amorphous Al₂O₃ with 7.2 OH/nm², reaction O-H* + HfCl4 → O-HfCl3* + HCl at a full inhibitor layer of bis(dimethylamino)dimethylsilane (bound by SiMe2(NMe2)2 + H* → SiC4H12N* + C2H7N; 1.8 per nm²), less one molecule per cell,, 1.11 nm² supercell | r2SCAN+rVV10 (remark: one patch of a glass that a learned potential made; the slab has a lower form) | transition-state H–Cl distance (reacting atoms): 1.29 Å | transition-state Hf–O distance (reacting atoms): 2.10 Å | shortest reacting O–H bond distance in the transition-state structure, of 3: 0.96 Å | longest of 3 reacting O–H distances in the TS geometry: 3.75 Å | transition-state Hf–Cl distance (reacting atoms): 3.07 Å
amorphous SiO₂ with 4.1 OH/nm², reaction O-H* + MoO2Cl2 → O-MoO2Cl* + HCl at a full inhibitor layer of butanoic acid (bound by nPrCOOH + OH* → C4H7O2* + H2O; 3.4 per nm²), 1.45 nm² supercell | r2SCAN+rVV10 (remark: an unconfirmed saddle; one patch of a glass that a learned potential made; the slab has a lower form) | transition-state H–Cl distance (reacting atoms): 1.41 Å | transition-state Mo–O distance (reacting atoms): 2.09 Å | transition-state O–H distance (reacting atoms): 1.42 Å | transition-state Mo–Cl distance (reacting atoms): 2.80 Å
amorphous TiO2 with 4.1 OH per nm², reaction [C5H5N]H* + HfCl4 → [C5H5N]HfCl3* + HCl at a full inhibitor layer of pyridine (bound by pyridine + H* → C5H6N*; 1.4 per nm²), 1.46 nm² cell | r2SCAN+rVV10 (remark: an unconfirmed saddle; one patch of a glass that a learned potential made; the reference layer relaxed to a lower form) | transition-state H–Cl distance (reacting atoms): 1.40 Å | transition-state Hf–N distance (reacting atoms): 2.56 Å | transition-state N–H distance (reacting atoms): 1.61 Å | transition-state Hf–Cl distance (reacting atoms): 2.77 Å
amorphous HfO₂ with 6.7 OH/nm², reaction O-H* + MoO2Cl2 → O-MoO2Cl* + HCl at a full inhibitor layer of butylphosphonic acid (bound by BuPO3H2 + OH* → PC4H10O3* + H2O; 3.3 per nm²), 1.19 nm² supercell | r2SCAN+rVV10 (remark: one patch of a glass that a learned potential made) | transition-state H–Cl distance (reacting atoms): 1.30 Å | transition-state Mo–O distance (reacting atoms): 1.96 Å | transition-state O–H distance (reacting atoms): 1.93 Å | transition-state Mo–Cl distance (reacting atoms): 3.03 Å
amorphous Si₃N₄ surface with 4.3 NH₂ nm⁻² and 4.3 NH nm⁻², reaction [C4H10O3Si]H* + MoO2Cl2 → [C4H10O3Si]MoO2Cl* + HCl at a full inhibitor layer of butyltrihydroxysilane (bound by Si(nBu)(OH)3 + NH2* → SiC4H11O3* + NH3; 3.4 per nm²), 1.16 nm² supercell | r2SCAN+rVV10 (remark: an unconfirmed saddle; one patch of a glass that a learned potential made; the slab has a lower form) | transition-state H–Cl distance (reacting atoms): 1.40 Å | transition-state Mo–O distance (reacting atoms): 1.97 Å | transition-state O–H distance (reacting atoms): 1.42 Å | transition-state Mo–Cl distance (reacting atoms): 2.87 Å